- Ti2NbAl5 (I4/mmm), (1 0 1) surface plane: DFT (r2SCAN) surface energy σ 1.85 J/m^2
- Al2Te3 (Cc): AFQMC on the volume (against r2SCAN) AFQMC volume correction -2.8 %
- NaAlTiO4 (Pmc21): hybrid DFT (HSE06) theoretical minimum direct band gap 3.92 eV
- K3SiTe3 (C2/m): diffusion Monte Carlo on cohesion (with LDA's fixed nodes) DMC atomization energy per atom 3.06 eV/atom
- OsSn (P213): DFT (r2SCAN) mean atomic volume 17.4 Å³ per atom
- rhombohedral BiFeO3 (R3c): the RPA on the spins' coupling (on r2SCAN+U's orbitals) RPA energy gain of ferromagnetic over antiparallel alignment -190 meV per magnetic atom, J_RPA for the M–X–M superexchange path -31.7 meV
- beta-silver(I) molybdate: DFT (r2SCAN) mass per unit volume 6.21 g/cm3, energy relative to competing phases -25 meV atom⁻¹, E_coh per atom 4.56 eV/atom [measured: density = 6.18 g/cm³]
- Ge3As2Te6 (R-3m): r2SCAN+rVV10 mean atomic volume 27.2 Å³ per atom
- LiCa4B3N6 (Im-3m), (1 0 0) surface plane: DFT (r2SCAN) ionization potential 2.36 eV
- InSiS3 (P-31m): AFQMC on cohesion (with the RPA's size correction) auxiliary-field QMC cohesive energy E_coh 4.02 eV/atom, ratio of the correlation contribution to the total cohesive energy 42.3 %
- VCr2C2 (Cmcm), (1 3 1) surface plane, non-spin-polarized: DFT (PBEsol) surface energy σ 2.73 J/m^2
- B8O (Cm): derived from r2SCAN and from diffusion Monte Carlo on cohesion (with LDA's fixed nodes) volumetric cohesive energy E_coh/V calculated with diffusion QMC 0.840 eV/Å³